compound; space group; system; theory; electronic DOS in a window of about ±0.4 eV centered on the Fermi energy [states/eV per atom]
rhombohedral AgAl₆; No. 166; Cd-for-Ag substitution (Cd_Ag), substitution level 1/4; DFT (r2SCAN); 0.324
tetragonal LuCo₂Ge₂; No. 139; Ta-for-Lu substitution (Ta_Lu), substitution level 1/5; hybrid DFT (HSE06); 0.267